First-principles data

| formula | space group | system | method | remark | result |
|---|---|---|---|---|---|
| Ba-Y-Bi compound Ba3YBi3 | Cmce, no. 64 | - | r2SCAN+rVV10 | - | heat of formation -1.10 eV per atom |
| Ba-Pt-Bi compound Ba3Pt2Bi7 | P2/m, no. 10 | (110) facet | r2SCAN+rVV10 | perhaps lowered by a distortion | E_surf 0.52 J m-2 |
| AlTi3O8 (aluminum titanium oxide) | C2/m, no. 12 | - | r2SCAN+U | - | mass per unit volume 3.70 g cm⁻³; E_hull (compound itself excluded from the hull) 109 meV/atom; DOS(E_F) 0.03 per eV per atom |
| LaI2Cl | Cmcm, no. 63 | (010) facet | r2SCAN+rVV10 | - | E_surf 0.08 J m-2 |
| Mg4ThN4 (magnesium thorium nitride) | I4/m, no. 87 | - | DFT (r2SCAN) | - | mass per unit volume 5.48 g cm⁻³; E_hull (compound itself excluded from the hull) 73 meV/atom; cohesive energy per atom 4.64 eV per atom |
| Rb3Ac2AuS4 (rubidium actinium gold sulfide) | R-3m, no. 166 | - | DFT (r2SCAN) | - | heat of formation -1.79 eV per atom |
| Dy2O2(CN2) | P-3m1, no. 164 | - | DFT-PBEsol | - | PBEsol bandgap without the f bands for the valence state in the Hubbard-I approximation 3.8 eV |
| Ruddlesden-Popper rubidium tetrachlorocadmate | - | (001) facet | r2SCAN+rVV10 | - | ionization potential 6.39 eV |
| CdIn4As4Te | P-3m1, no. 164 | - | r2SCAN+rVV10 | - | heat of formation -0.28 eV per atom |
| Ti9S10 (titanium sulfide) | P63/mmc, no. 194 | - | r2SCAN+rVV10 | - | V/N 15.4 Å³ per atom |
| Sc2RuTe2 | I-42d | (100) surface | DFT (r2SCAN) | - | ionization potential 3.86 eV |
| SiOS3 | P31, no. 144 | - | hybrid DFT (HSE06) | - | calculated minimum direct band gap 3.79 eV |